Computed values

HSE06 (partly with r2SCAN force constants) + T-matrix and Boltzmann transport run on zincblende AlSb, Si on the Sb site (Si_Sb), q = -1, defect density 1×10²⁰ cm⁻³, without phonon-carrier scattering (remark: the same calculation in r2SCAN missed its lab check on dopants that give free carriers; the defect's scattering is probably a little low) finished: lattice thermal conductivity at 200 K = 48.1 W/(m K), lattice thermal conductivity at 400 K = 26.9 W/(m K), lattice thermal conductivity at 600 K = 18.6 W/(m K)
r2SCAN + T-matrix and Boltzmann transport run on ZnInGaO₄ in No. 160, Na on the In site (Na_In), orientationally averaged, ordered configuration, 1×10²⁰ cm⁻³ defects in the -2 charge state, without scattering by free carriers (remark: this method missed its lab check on dopants that give free carriers; the defect's scattering is probably a little low; the change in the bonds probably reaches beyond the atoms calculated; the real, disordered material conducts heat much less well) finished: lattice thermal conductivity at 200 K = 33.9 W/(m K), lattice thermal conductivity at 400 K = 15.3 W/(m K), lattice thermal conductivity at 600 K = 9.99 W/(m K)
HSE06 (partly with r2SCAN force constants) + T-matrix and Boltzmann transport run on beta-SiC, Te on the C site (Te_C), q = +2, defect density 1×10²⁰ cm⁻³, without phonon-carrier scattering (remark: the same calculation in r2SCAN missed its lab check on dopants that give free carriers; the defect's scattering is probably a little low; may not be converged in the phonon mesh) finished: lattice thermal conductivity at 200 K = 225 W/(m K), lattice thermal conductivity at 400 K = 150 W/(m K), lattice thermal conductivity at 600 K = 113 W/(m K)
HSE06 (partly with r2SCAN force constants) + T-matrix and Boltzmann transport run on monoclinic HfO2 in P21/c, Sc on Hf's site, charge -1, no free-carrier scattering, 1e20 defects/cm³, averaged over directions (remark: the same calculation in r2SCAN missed its lab check on dopants that give free carriers; the defect's scattering is probably a little low; the host's anharmonic force constants fit less well than usual) finished: lattice thermal conductivity at 200 K = 19.3 W/(m K), lattice thermal conductivity at 400 K = 9.08 W/(m K), lattice thermal conductivity at 600 K = 6.15 W/(m K)
HSE06 (partly with r2SCAN force constants) + T-matrix and Boltzmann transport run on monoclinic ZrO₂, Sb on the Zr site (Sb_Zr), q = +1, defect density 1×10²⁰ cm⁻³, without phonon-carrier scattering, orientational average (remark: the same calculation in r2SCAN missed its lab check on dopants that give free carriers; the defect's scattering is probably a little low; the host's anharmonic force constants fit less well than usual) finished: lattice thermal conductivity at 200 K = 13.5 W/(m K), lattice thermal conductivity at 400 K = 7.14 W/(m K), lattice thermal conductivity at 600 K = 5.14 W/(m K)
r2SCAN + T-matrix and Boltzmann transport run on diamond (C), La substitutional (La_C), q = +1, defect density 1×10²⁰ cm⁻³, without phonon-carrier scattering (remark: this method missed its lab check on dopants that give free carriers) finished: lattice thermal conductivity at 200 K = 511 W/(m K), lattice thermal conductivity at 400 K = 342 W/(m K), lattice thermal conductivity at 600 K = 317 W/(m K)
PBEsol (partly with r2SCAN force constants) + T-matrix and Boltzmann transport run on diamond cubic Si, Au substitutional (Au_Si), q = +1, defect density 1×10²⁰ cm⁻³, without phonon-carrier scattering (remark: the same calculation in r2SCAN missed its lab check on dopants that give free carriers; rough, as its electronic state depends on the k-points; the force constants are rough; sensitive to a small gap between the defect's levels) finished: lattice thermal conductivity at 200 K = 30.6 W/(m K), lattice thermal conductivity at 400 K = 22.9 W/(m K), lattice thermal conductivity at 600 K = 18.1 W/(m K)
r2SCAN + T-matrix and Boltzmann transport run on zincblende GaP in No. 216, P vacancy, q = +1, defect density 1×10²⁰ cm⁻³, without phonon-carrier scattering (remark: this method missed its lab check on dopants that give free carriers; the defect's scattering is probably a little low; a lower structure may have been missed; this charge state may not be the stable one; rough, as an atom is too loosely held to be harmonic) finished: lattice thermal conductivity at 200 K = 27.4 W/(m K), lattice thermal conductivity at 400 K = 18.5 W/(m K), lattice thermal conductivity at 600 K = 14.4 W/(m K)
PBEsol (partly with r2SCAN force constants) + T-matrix and Boltzmann transport run on MgO in Fm-3m, In on Mg's site, charge +1, no free-carrier scattering, 1e20 defects/cm³ (remark: the same calculation in r2SCAN missed its lab check on dopants that give free carriers; the defect's scattering is probably a little low) finished: lattice thermal conductivity at 200 K = 57.1 W/(m K), lattice thermal conductivity at 400 K = 31.2 W/(m K), lattice thermal conductivity at 600 K = 20.6 W/(m K)
HSE06 (partly with r2SCAN force constants) + T-matrix and Boltzmann transport run on α-Al₂O₃ in No. 167, O vacancy, q = +2, defect density 1×10²⁰ cm⁻³, without phonon-carrier scattering, orientational average (remark: the same calculation in r2SCAN missed its lab check on dopants that give free carriers; the defect's scattering is probably a little low; a lower structure may have been missed; this charge state may not be the stable one) finished: lattice thermal conductivity at 200 K = 53.3 W/(m K), lattice thermal conductivity at 400 K = 22.5 W/(m K), lattice thermal conductivity at 600 K = 15.0 W/(m K)
r2SCAN + T-matrix and Boltzmann transport run on zincblende GaAs in No. 216, Si in an interstitial position (Siᵢ), q = +2, defect density 1×10²⁰ cm⁻³, without phonon-carrier scattering (remark: this method missed its lab check on dopants that give free carriers; the defect's scattering is probably a little low) finished: lattice thermal conductivity at 200 K = 39.8 W/(m K), lattice thermal conductivity at 400 K = 21.3 W/(m K), lattice thermal conductivity at 600 K = 14.6 W/(m K)
PBEsol (partly with r2SCAN force constants) + T-matrix and Boltzmann transport run on zincblende GeSi in No. 216, B on the Si site (B_Si), ordered host, 1×10²⁰ defects per cm³ in charge state -1, excluding free-carrier scattering (remark: the same calculation in r2SCAN missed its lab check on dopants that give free carriers; the real, disordered material conducts heat much less well) finished: lattice thermal conductivity at 200 K = 131 W/(m K), lattice thermal conductivity at 400 K = 64.5 W/(m K), lattice thermal conductivity at 600 K = 42.2 W/(m K)
HSE06 (partly with r2SCAN force constants) + T-matrix and Boltzmann transport run on zinc-blende AlAs in F-43m, C on Al's site, charge -1, no free-carrier scattering, 1e20 defects/cm³ (remark: the same calculation in r2SCAN missed its lab check on dopants that give free carriers; the defect's scattering is probably a little low; from a small supercell, whose images affect the defect strongly; the force constants are rough) finished: lattice thermal conductivity at 200 K = 54.9 W/(m K), lattice thermal conductivity at 400 K = 33.3 W/(m K), lattice thermal conductivity at 600 K = 24.0 W/(m K)
PBEsol (partly with r2SCAN force constants) + T-matrix and Boltzmann transport run on beta-Ga₂O₃, H on the O site (H_O), threefold-coordinated O site with two tetrahedral Ga neighbors, +1 charge state, free-carrier scattering neglected, defect concentration 1×10²⁰ cm⁻³, directionally averaged (remark: the same calculation in r2SCAN missed its lab check on dopants that give free carriers; the defect's scattering is probably a little low) finished: lattice thermal conductivity at 200 K = 24.5 W/(m K), lattice thermal conductivity at 400 K = 11.3 W/(m K), lattice thermal conductivity at 600 K = 7.48 W/(m K)
r2SCAN + T-matrix and Boltzmann transport run on diamond-cubic Ge in Fd-3m, Cr on Ge's site, charge -1, 3 unpaired electrons, no free-carrier scattering, 1e20 defects/cm³ (remark: this method missed its lab check on dopants that give free carriers; leaves out scattering by the defect's spin or reorientation) finished: lattice thermal conductivity at 200 K = 29.2 W/(m K), lattice thermal conductivity at 400 K = 18.8 W/(m K), lattice thermal conductivity at 600 K = 14.0 W/(m K)
r2SCAN + T-matrix and Boltzmann transport run on zincblende InAs, O on the As site (O_As), q = +1, defect density 1×10²⁰ cm⁻³, without phonon-carrier scattering (remark: this method missed its lab check on dopants that give free carriers; the defect's scattering is probably a little low; the host's gap nearly or wholly closes in this functional; rough, as an atom is too loosely held to be harmonic) finished: lattice thermal conductivity at 200 K = 10.4 W/(m K), lattice thermal conductivity at 400 K = 6.65 W/(m K), lattice thermal conductivity at 600 K = 4.87 W/(m K)
HSE06 (partly with r2SCAN force constants) + T-matrix and Boltzmann transport run on wurtzite GaN, N vacancy, q = +1, defect density 1×10²⁰ cm⁻³, without phonon-carrier scattering, orientational average (remark: the same calculation in r2SCAN missed its lab check on dopants that give free carriers; the defect's scattering is probably a little low; a lower structure may have been missed; this charge state may not be the stable one) finished: lattice thermal conductivity at 200 K = 142 W/(m K), lattice thermal conductivity at 400 K = 77.4 W/(m K), lattice thermal conductivity at 600 K = 56.1 W/(m K)
PBEsol (partly with r2SCAN force constants) + T-matrix and Boltzmann transport run on wurtzite ZnO, N on the O site (N_O), q = -1, defect density 1×10²⁰ cm⁻³, without phonon-carrier scattering, orientational average (remark: the same calculation in r2SCAN missed its lab check on dopants that give free carriers; the defect's scattering is probably a little low) finished: lattice thermal conductivity at 200 K = 73.6 W/(m K), lattice thermal conductivity at 400 K = 30.7 W/(m K), lattice thermal conductivity at 600 K = 18.3 W/(m K)
PBEsol (partly with r2SCAN force constants) + T-matrix and Boltzmann transport run on 2H-AlN, Zn in an interstitial position (Znᵢ), neutral defects, 1 × 10²⁰ cm⁻³, directionally averaged (remark: the same calculation in r2SCAN missed its lab check) finished: lattice thermal conductivity at 200 K = 140 W/(m K), lattice thermal conductivity at 400 K = 84.3 W/(m K), lattice thermal conductivity at 600 K = 63.2 W/(m K)
PBEsol (partly with r2SCAN force constants) + T-matrix and Boltzmann transport run on BN in No. 216, Sb on the B site (Sb_B), q = +2, defect density 1×10²⁰ cm⁻³, without phonon-carrier scattering (remark: the same calculation in r2SCAN missed its lab check on dopants that give free carriers; the defect's scattering is probably a little low; from a small supercell, whose images affect the defect strongly) finished: lattice thermal conductivity at 200 K = 374 W/(m K), lattice thermal conductivity at 400 K = 291 W/(m K), lattice thermal conductivity at 600 K = 255 W/(m K)
HSE06 (partly with r2SCAN force constants) + T-matrix and Boltzmann transport run on ZB InP, S on the P site (S_P), q = +1, defect density 1×10²⁰ cm⁻³, without phonon-carrier scattering (remark: the same calculation in r2SCAN missed its lab check on dopants that give free carriers; the defect's scattering is probably a little low) finished: lattice thermal conductivity at 200 K = 75.2 W/(m K), lattice thermal conductivity at 400 K = 36.8 W/(m K), lattice thermal conductivity at 600 K = 23.2 W/(m K)
r2SCAN + T-matrix and Boltzmann transport run on B3 AlP, S on the P site (S_P), q = +1, defect density 1×10²⁰ cm⁻³, without phonon-carrier scattering (remark: this method missed its lab check on dopants that give free carriers; the defect's scattering is probably a little low) finished: lattice thermal conductivity at 200 K = 170 W/(m K), lattice thermal conductivity at 400 K = 68.8 W/(m K), lattice thermal conductivity at 600 K = 42.2 W/(m K)
HSE06 (partly with r2SCAN force constants) + T-matrix and Boltzmann transport run on beta-Si3N4 in P63/m, Ca on Si's site, charge -2, no free-carrier scattering, 1e20 defects/cm³, averaged over directions (remark: the same calculation in r2SCAN missed its lab check on dopants that give free carriers; the defect's scattering is probably a little low; this method makes the pure crystal's conductivity far too high) finished: lattice thermal conductivity at 200 K = 72.5 W/(m K), lattice thermal conductivity at 400 K = 47.6 W/(m K), lattice thermal conductivity at 600 K = 36.8 W/(m K)
r2SCAN + T-matrix and Boltzmann transport run on wurtzite BeO in P63mc, S on O's site, neutral, 1e20 defects/cm³, averaged over directions (remark: this method missed its lab check) finished: lattice thermal conductivity at 200 K = 338 W/(m K), lattice thermal conductivity at 400 K = 161 W/(m K), lattice thermal conductivity at 600 K = 107 W/(m K)
HSE06 (partly with r2SCAN force constants) + T-matrix and Boltzmann transport run on c-BAs, F on the As site (F_As), charge state +1, 1 unpaired electron, off-center F, free-carrier scattering neglected, defect concentration 1×10²⁰ cm⁻³ (remark: the same calculation in r2SCAN missed its lab check on dopants that give free carriers; leaves out scattering by the defect's spin or reorientation; from a small supercell, whose images affect the defect strongly) finished: lattice thermal conductivity at 200 K = 124 W/(m K), lattice thermal conductivity at 400 K = 78.1 W/(m K), lattice thermal conductivity at 600 K = 63.4 W/(m K)
r2SCAN + T-matrix and Boltzmann transport run on bixbyite In₂O₃, Al on the In site (Al_In), In site with S₆ symmetry, neutral charge state, defect concentration 1 × 10²⁰ cm⁻³ (remark: this method missed its lab check) finished: lattice thermal conductivity at 200 K = 21.1 W/(m K), lattice thermal conductivity at 400 K = 9.26 W/(m K), lattice thermal conductivity at 600 K = 6.18 W/(m K)
HSE06 (partly with r2SCAN force constants) + T-matrix and Boltzmann transport run on zincblende BP, Ta on the B site (Ta_B), 1×10²⁰ cm⁻³ defects in the +2 charge state, Ta displaced from the lattice site on relaxation, without phonon–carrier scattering (remark: the same calculation in r2SCAN missed its lab check on dopants that give free carriers; from a small supercell, whose images affect the defect strongly) finished: lattice thermal conductivity at 200 K = 142 W/(m K), lattice thermal conductivity at 400 K = 86.8 W/(m K), lattice thermal conductivity at 600 K = 68.4 W/(m K)